First-principles data

Calculations on low-density amorphous InGaZnO4 (5.24 g/cm³) with one O atom replaced by N (where the host O had one 2.00 Å bond to Zn and two bonds to In of 2.04 and 2.05 Å) with HISS (remark: a learned potential made the glass; not checked against measurements, and a related check on crystals missed; a single hole may be bound too weakly; one site in one model) yield a donor ionization energy (+1/0) of 0.84 eV, a transition level ε(0/-1) measured down from the CBM of 1.05 eV, a transition level ε(+1/0) measured from the VBM of 2.45 eV and an acceptor ionization energy (0/-1) of 2.24 eV.